compound & system & method & remark & ⁷¹Ga quadrupolar coupling constant C_Q [MHz] \\
\hline
low-density amorphous InGaZnO$_4$ (5.53 g/cm³) & Ga atom (bonded to 5 O; 3.52 Å from the defect) at an O vacancy holding two H (charge 0; as two H on metals; the missing O was bonded to 1 Ga and 2 Zn; nearest metals Zn at 1.7 Å, Ga at 2.2 Å, Zn at 2.6 Å, Zn at 3.3 Å and Ga at 3.7 Å) & HSE06 on r2SCAN geometries & such values missed their lab check; a learned potential made the glass; includes a lasting rearrangement of the glass & 16.5 \\